Ag2 Cd2 Cs2 Se1 Te3 [C2] / r2SCAN+D3(BJ)-ATM / V/N 32.4 Å3/atom